First-principles data

Calculations on Nb1 Pd2 Se5 Y1 in P4/mmm, #123 with r²SCAN+rVV10 yield a formation energy from the elements of -0.88 eV per atom.